DFT results

Q: What does r2SCAN+U give for monoclinic Y5Mo2O12 (#12)?
A: The ρ is 5.49 g/cc and the energy relative to competing phases is 0 meV per atom.

Q: What does DFT-r2SCAN give for rhombohedral KMnO4 (#160) (no spin)?
A: The ρ is 2.60 g/cc and the energy of cohesion is 4.12 eV atom⁻¹.
Experiment gives KMnO4 (Pnma) a density of 2.703 g/cm³ (293 K) and a cohesive energy of 3.8068 eV per atom (enthalpy of atomisation at 298.15 K).